Computed values

Compound & Space group & Case & Method & Remark & Result \\
\hline
Cs2MgI4 & I4/mmm & (100) surface, 5.8 Å film & HSE03 & - & calculated min. direct gap 4.065 eV \\
Ti6RuFe(100) slab & I4/mmm, No. 139 & 6.3 Å thick film & DFT (PBEsol) & - & surface energy 2.1 J m⁻² \\
MgCd4S3TeSe & Pm & - & revM06 & doubtful: it includes the strain energy of another functional's geometry & alloy formation enthalpy from the R3m parent compounds MgCd4S3Se2 and MgCd4S3Te2 0.834 meV per atom \\
Cr2ZrS4(001) slab & C2/m, No. 12 & 10.8 Å thick film & DFT (r2SCAN) & - & magnetic moment per atom 0.9 μB/atom \\